[PET-OMat-S (machine-learned potential)] B2 IrAl (Pm-3m), +0.75% biaxial strain in the (111) plane: atomic volume = 13.8 Å³/atom